{"compound": "Tl2AcOs3O12", "space_group": "#166", "method": "r2SCAN", "shortest Os–O bond length [Å]": 1.78, "shortest Tl–O bond length [Å]": 2.68, "shortest Ac–O bond length [Å]": 2.70}
{"compound": "AcAs", "space_group": "Fm-3m", "method": "r²SCAN+rVV10", "distance to the convex hull [meV per atom]": 0.0, "E_coh [eV per atom]": 5.23, "calculated density [g/cm³]": 7.59, "E_form (SOC) [eV per atom]": -1.776}